DFT results

Crystal  Space group  Method  Result
CaGe2Si2  P63/mmc  DFT-PBEsol  lowest optical phonon frequency at Γ (imaginary shown as negative) 74.27 cm⁻¹; phonon-limited basal-plane resistivity at 300 K 37.46 uOhm cm; phonon-limited resistivity along the c axis at 300 K 51.44 uOhm cm; λep 0.655; electronic MFP λe (T = 300 K) 5.865 nm
AlIrRhTa  Pmmm  DFT-HSE06  mean density of states in a window of roughly ±0.2 eV centred on EF 0.442 states/eV per atom; Fermi velocity averaged over the Fermi surface 5.294 10⁵ m/s